CrFeCuAgO4 [No. 10] by r²SCAN+U -> mean atomic volume 11.7 Å³/atom
Ni9N [No. 139] by r2SCAN meta-GGA -> mean atomic volume 10.3 Å³/atom
Ga2Th3S2 [No. 166] by r2SCAN meta-GGA -> mean atomic volume 23.0 Å³/atom
La12Cu5AlSi3Te3S25 [P1] by rev-vdW-DF2 -> mean atomic volume 23.0 Å³/atom